DFT results

## LiPd$_2$Be$_{15}$(0001) [P3m1]
r2SCAN results
surface formation energy: 1.91 J/m2

## LiZn$_2$GaO$_4$(110) [I$\bar{4}$2m]
r2SCAN results
surface formation energy: 1.30 J/m2

## CuGaGeSiP$_4$(102) [I$\bar{4}$]
r2SCAN results
surface formation energy: 1.01 J/m2

## CaSn(BO3)2 [R-3], (01-12) surface
r2SCAN results
surface formation energy: 0.94 J/m2

## SiCO$_4$(101) [I$\bar{4}$]
r²SCAN+rVV10 results
remark: may be polar
surface formation energy: 2.89 J/m2

## BiPt$_5$Se$_3$(001) [Pc]
r2SCAN results
surface formation energy: 0.63 J/m2

## Ta$_2$WSb(221) [P4$_2$/mmc]
r²SCAN+rVV10 results
surface formation energy: 2.41 J/m2

## Al$_2$SbAs(103) [I$\bar{4}$2d]
r²SCAN+rVV10 results
surface formation energy: 1.01 J/m2

## Zn$_2$Al$_2$SnAs$_4$Se(103) [I$\bar{4}$m2]
r2SCAN results
remark: may be polar
surface formation energy: 0.66 J/m2

## MgZnBr$_4$(103) [I4$_1$cd]
r2SCAN results
surface formation energy: 0.25 J/m2

## Ti10CuGa2Sb5 [Cm], (001) surface
r²SCAN+rVV10 results
surface formation energy: 1.63 J/m2

## CdIn$_6$As$_4$Se$_4$(210) [F$\bar{4}$3m]
r²SCAN+rVV10 results
surface formation energy: 0.69 J/m2